Simulation summary

Crystal & Case & Method & Remark & ¹⁷O quadrupolar coupling constant C_Q [MHz] \\
\hline
amorphous InGaZnO4 of low density (5.24 g/cm³) & O atom (bonded to 1 In, 1 Ga and 1 Zn; 3.94 Å from the defect) at interstitial H (charge -1; as H on metal; nearest metals Ga at 1.6 Å, Zn at 1.7 Å, In at 3.3 Å, Ga at 3.4 Å and In at 3.4 Å) & HSE06 on r2SCAN geometries & such values missed their lab check; a learned potential made the glass; usually not the lowest form at this charge & 5.01 \\